formula; space group; case; experimental value; functional; remark; result
Ba2TiZrO6; Amm2; -; -; SevenNet-l3i5 (machine-learned potential); -; volume per atom 14.6 A^3/atom
CsRbK2Cd4As4; C2/m; +1.2% uniaxial strain along [001]; -; DFT (r2SCAN); without LO-TO splitting; highest optical phonon frequency at Γ 198 cm-1
GaAlNP; R3m; -; -; DFT-PBEsol; -; "electronic density of states near the Fermi level (within about 0.2 eV) 0.078 states/eV per atom; arithmetic mean of the Voigt and Reuss shear moduli 55.13 GPa; Hill Young's modulus E_H 142.5 GPa; c11 187.5 GPa; c12 75.37 GPa; c13 63.12 GPa"
ZnHfN2; R-3m; -; -; DFT (r2SCAN); doubtful; electron effective mass 0.51 m_e
Zn4CuSi; P4/mmm; -; -; DFT-PBEsol; -; "softest optical mode frequency at q = 0 (negative if unstable) 73.44 cm-1; basal-plane resistivity due to electron-phonon scattering at 300 K 7.624 μΩ-cm; ρ_ph(300 K) along c 8.746 μΩ-cm; electron-phonon coupling parameter 0.414; conduction-electron mean free path at 300 K 13.86 nm"
YPdGa6; P4/mmm; -; -; SevenNet-l3i5 (machine-learned potential); -; volume per atom 19.1 A^3/atom
Be2Cd3S3Se2; R3m; -; -; r2SCAN+D4; -; harmonic mean of the directional hole effective masses 0.437 m_e
Fr3CsCuBr3; Amm2; -; -; vdW-DF2; -; electron effective mass 0.57 m_e
In2Ga3AlP6; P-4m2; -; -; PET-MAD-S 1.6 (machine-learned potential); -; "softest optical mode frequency at q = 0 (negative if unstable) 55.27 cm-1; mean phonon thermal conductivity κ_ph at a temperature of 300 K 32.96 W/m-K; phonon thermal conductivity κ_ph in the plane normal to c at 300 K 38.22 W/m-K; c-axis phonon thermal conductivity κ_ph at T = 300 K 22.45 W/m-K; average lattice thermal conductivity of the isotopically pure crystal at 300 K 33.82 W/m-K"
ZnGa2SiN4; Pmm2; -; -; PET-OMat-S (machine-learned potential); -; formation enthalpy -0.58 eV atom⁻¹
RbScTe2; R-3m; -; -; DFT-PBEsol; -; Debye temperature from elastic constants 205.6 K
ordered PtIn0.2Al0.8; P4/mmm; -; -; MACE-MPA-0 (machine-learned potential); doubtful: the cell is unstable against strain in DFT; "c11 110.9 GPa; c12 169.3 GPa; c13 155.5 GPa; c33 208.8 GPa; c44 -67.97 GPa"
AlGa2; Fd-3m; -; -; r2SCAN+D3(BJ); -; electronic density of states near the Fermi level (within about 0.2 eV) 0.365 states/eV per atom
SbF3; Cmcm; -; -; DFT (r2SCAN); -; highest phonon frequency at q = 0 for the cell used in the calculation 513.5 cm-1
triiron aluminide; Fm-3m; biaxially strained by +2% in the (001) plane, cell otherwise fixed; unstrained Fe3Al (D03, Fm-3m): ordered moment = 2.14 μB (for Fe, the other Fe site, not Fe1); SCAN; -; "electronic density of states near the Fermi level (within about 0.2 eV) 0.802 states/eV per atom; average Fermi velocity 3.350 10⁵ m/s; spin polarization near the Fermi level -57.36 %; largest local spin magnetic moment μ_spin 2.639 μB; strain energy per atom 7.949 meV atom⁻¹; average of the two in-plane principal stresses (tension taken as positive) 4.964 GPa"
half-Heusler TaRuSb; -; -; -; DFT-PBEsol; -; formation enthalpy -0.36 eV atom⁻¹
Cu2ZnPbS4; I-42m; -; -; PET-OMAD-S (machine-learned potential); -; "arithmetic mean of the Voigt and Reuss shear moduli 24.43 GPa; Hill Young's modulus E_H 65.60 GPa; c11 89.77 GPa; c12 59.62 GPa; c13 60.08 GPa; c33 86.11 GPa"
CuSnSbTe; R3m; -; -; PET-MAD-S 1.6 (machine-learned potential); -; formation enthalpy -0.08 eV atom⁻¹
Ca4Ir2Pt2C3N; Fmmm; -; -; PET-OMat-S (machine-learned potential); -; formation enthalpy -0.37 eV atom⁻¹
AgGeNS; C2/c; -; -; DFT-PBEsol; doubtful; a-axis length 8.904 Å
Cu2HgGeS2Te2; C2; -; -; vdW-DF2; -; volume per atom 27.5 A^3/atom
Nb3Mo5; P-4m2; -; -; MS0; -; electronic density of states near the Fermi level (within about 0.2 eV) 0.531 states/eV per atom
TlPF4; C2; -; -; DFT-PBEsol; doubtful; harmonic mean of the directional hole effective masses 3.424 m_e
Ag2In; R3m; -; -; DFT-PBEsol; -; volume per atom 18.7 A^3/atom
RbBe4As3; P4/mmm; on the lattice of KBe4As3; -; GW (G0W0@HSE06); -; calculated bandgap 1.31 eV
ZB gallium arsenide; -; sheared by +6.75% between the [001] and [110] axes; unstrained GaAs (sphalerite, F-43m): band gap = 1.42 eV (298 K); DFT (r2SCAN); -; calculated lowest direct band-gap energy E_dir 0.630 eV
YInSSe; R3m; -; -; DFT-PBEsol; -; electron effective mass 0.54 m_e
Cu5Ge; R32; -; -; DFT (LDA); -; formation enthalpy -0.03 eV atom⁻¹
Ag2AuGaF6; C2/m; -; -; DFT (r2SCAN); doubtful: two programs disagree under PBEsol; electron effective mass 0.94 m_e
BiGaS3; P2_1/m; -; -; r2SCAN-L; -; electron effective mass 0.47 m_e
BaSr3Pt2I2; Pm; -; -; DFT-PBEsol; -; formation enthalpy -1.15 eV atom⁻¹
Sr2CaMg6N6; P-31m; -; -; DFT-PBEsol; -; volume per atom 13.9 A^3/atom